First-principles data

compound & space group & case & method & remark & result \\
\hline
HfAuCuIn & - & (110) film, about 9 Å thick, with Ag for the outermost Cu & DFT-r2SCAN & - & work function Φ 4.66 eV \\
SnIn$_{2}$TeO$_{8}$ & Cmmm, #65 & (010)-oriented surface, 3.5 Å film & DFT-HSE06 & - & surface energy γ 0.74 J/m² \\
KAsF6 & C2/m & (010) surface, 11.5 Å film & HISS & - & computed band gap E$_{g}$ 9.68 eV \\
SnSi$_{5}$C$_{3}$Ge$_{3}$ & Pmm2, #25 & B substitutional on C (site 1 of 3), 1 in 12 & DFT-HSE06 & doubtful: it includes the strain energy of another functional's geometry & energy of substitution -0.83 eV \\
InFeHf$_{2}$ & P4/mmm, #123 & (110)-oriented surface, 10.7 Å film & DFT (LDA) & - & N(E) within ~0.2 eV of E$_{F}$ 0.799 states/eV per atom \\
ε-FeSi & P213 & Mo substituting for Si, 1 in 16 & DFT-PBEsol & - & M$_{tot}$ per cell 2.018 μB; maximum local spin moment 0.595 μB \\
Cu$_{2}$ScYO$_{4}$ & P-3m1, #164 & - & DFT-PBEsol & doubtful & harmonic average of the effective mass of holes over crystal directions 1.832 mₑ \\
GaZn$_{2}$Au & P4/mmm, #123 & - & PET-MAD-S 1.6 (machine-learned potential) & without LO-TO splitting & highest-frequency Γ mode without LO–TO splitting 224 cm⁻¹ \\
NiAsO$_{4}$ & I4$_{1}$md, #109 & (110)-oriented surface, 13.2 Å film & DFT-r2SCAN & - & maximum local spin moment 1.004 μB \\
Ni$_{2}$As & Fm-3m, #225 & (111)-oriented surface, 15.6 Å film & DFT (LDA) & - & N(E) within ~0.2 eV of E$_{F}$ 0.822 states/eV per atom \\
SiSSe & P-1, #2 & O substitutional on S, 1 in 12 & DFT (LDA) & - & computed widest band gap in the vicinity of the Fermi level 2.639 eV; computed energy separation between the highest filled and lowest empty states 2.639 eV \\
ordered Zr$_{0.5}$Ti$_{0.5}$C & R-3m, #166 & (11-20)-oriented surface, 6.4 Å film & PET-OMat-S (machine-learned potential) & - & surface energy γ 2.95 J/m² \\
AlPtCa & P-62m, #189 & - & PET-OMat-S (machine-learned potential) & - & single-crystal elastic constant C44 41.18 GPa; polycrystalline Poisson's ratio ν (Hill average) 0.339; polycrystalline longitudinal sound velocity 4.156 km/s; polycrystalline shear wave velocity 2.054 km/s; θ$_{D}$ from elastic constants 252.6 K \\
ScZr4In & Cmmm & - & DFT-PBEsol & - & atomic volume 22.0 Å^3/atom \\
SrAs$_{2}$S$_{4}$ & P1, #1 & - & DFT-r2SCAN & - & enthalpy of formation -0.80 eV per atom \\
hcp Co & P6$_{3}$/mmc, #194 & substitutional Be, 1 in 36 & PBEsol+DMFT & - & largest lasting magnetic moment of any d shell in the paramagnetic regime 0.679 μB; largest instantaneous d-shell moment m$_{inst}$ 1.598 μB \\